DFT results

C6H8MnN10O2 in Aea2 by r2SCAN+rVV10 → CBM effective mass 6.80 mₑ
AuAlTe2 in P-1 by r2SCAN+rVV10 shifted to the HSE06 gap → theoretical onset–gap separation (E_onset − E_gap) 0.34 eV, photon energy at which the direct absorption coefficient reaches 10 μm⁻¹ 2.42 eV, direct absorption coefficient at 589 nm 2.1 per μm, limiting efficiency of a 0.5-micrometre-thick solar cell based on the direct absorption spectrum 18.6 %